Computed values

PBEsol gives the CuWTa2 (110) surface (P4/mmm) (film thickness 11.5 Å) (remark: doubtful) a near-Fermi-level density of states (DOS, window half-width ≈ 0.2 eV) of 0.801 states/eV per atom.
LDA+U predicts that a Zn dopant on a B site in hexagonal boron nitride (site fraction 1/24) has a net magnetic moment of the simulation cell (spin only) of 1 μ_B and a largest local spin magnetic moment μ_spin of 0.123 μ_B.
TM gives NiCaSiGe2 (I4mm) a calculated energy gap of 0.00 eV.
AM05 predicts that the CuNiCoTi (110) surface (P4mm) (film thickness 6.3 Å) has a calculated energy gap of 0.00 eV.
PET-MAD-S 1.6 (machine-learned potential) gives AlTa6Ti8 (R-3) a minimum optical phonon frequency ω_min at the Γ point (imaginary modes negative) of 59.48 cm⁻¹.
MACE-MPA-0 (machine-learned potential) predicts that SrLaCo (Cmcm) (remark: doubtful: it relaxed to a cell whose proportions differ from the given one's by over 8%) has an E_f of -0.01 eV/atom.
PBEsol predicts that AgGeSiP3 (Cm) has a volume per atom of 19.8 A^3/atom.
r2SCAN+rVV10 predicts that P substituting for Te (site 2 of 7) in Ti2Mo2SeTe7 (P3m1) (1 in 21) has a lattice parameter a of 3.609 Å, a lattice parameter c of 27.69 Å, an average distance from the impurity site to the 3 nearest atoms of 2.409 Å and a volume change per atom of 0.012 %.
HSE06 gives the Rh2KP2 (101) surface (I4/mmm) (film thickness 11.1 Å) (remark: doubtful: it includes the strain energy of another functional's geometry) a surface energy of 0.97 J/m^2.
r2SCAN+SOC predicts that the (11-20) surface of TiMoAlC (P63mc) (7.5 Å film) has a calculated energy gap of 0.00 eV.
PBEsol predicts that the InPdHf (10-10) surface (P-62m) (film thickness 6.6 Å) has a workfunction of 4.25 eV.
HSE06 gives GaIrV6 (Pm-3) a near-Fermi-level density of states (DOS, window half-width ≈ 0.4 eV) of 0.643 states/eV per atom.
r2SCAN gives a neutral Cu interstitial defect in CoRaTeO6 (P312) (simulation box of 27 atoms) a largest displacement magnitude among host-lattice atoms of 0.231 Å.
PBEsol+DMFT predicts that the neutral Ge vacancy in Fe2HfGe (Fm-3m) (simulation box of 32 atoms) has a largest persistent d-electron local moment in the paramagnet of 1.299 μ_B and a largest instantaneous d-shell magnetic moment of 2.171 μ_B.
vdW-DF-C09 predicts that a Sn dopant on a Ge site in Pd2LaGeSb (Cmme) (site fraction 1/6) (remark: doubtful: it includes the strain energy of another functional's geometry) has a ΔE_sub of 0.23 eV.
LDA gives GaIr2Ta (I4/mmm) a near-Fermi-level density of states (DOS, window half-width ≈ 0.2 eV) of 0.308 states/eV per atom and a Fermi-surface average of v_F of 3.923 10⁵ m/s.
PBEsol predicts that the Al4Cu (10-11) surface (R-3m) (film thickness 12.1 Å) has a workfunction of 4.27 eV.
r2SCAN predicts that the (10-10) facet of In3SbTe2 (IST) (P-3m1) (film thickness 7.5 Å) has an IP of 4.43 eV.
HSEsol predicts that Ni8Pt (I4/mmm) has a calculated energy gap of 0.00 eV.
HSE06 predicts that an Ir dopant on an In site in B1 indium arsenide (site fraction 1/16) has a near-Fermi-level density of states (DOS, window half-width ≈ 0.4 eV) of 0.435 states/eV per atom.
r2SCAN gives the ZnRh2Ba (11-20) surface (R-3m) (film thickness 11.1 Å) a mean nearest-neighbor separation of 2.617 Å, a slab thickness between the outermost nuclei of 9.351 Å and a shortest interatomic distance of 2.492 Å.
r2SCAN predicts that the neutral Cu vacancy (4-fold site) in Cu3Sr2Se2O2 (I4/mmm) (simulation box of 36 atoms) has a mean outward relaxation of the nearest neighbours around the defect of 0.157 Å and a largest displacement magnitude among host-lattice atoms of 0.157 Å.
rigid-ion Morse (force field) predicts that the Sc4GeO8 (100) surface (C2/m) (film thickness 15.1 Å) has a surface energy of 1.97 J/m^2.
SCAN+rVV10 gives the Ag3Ca3AsSb2 (10-10) surface (P-62m) (film thickness 19.0 Å) a surface energy of 1.00 J/m^2.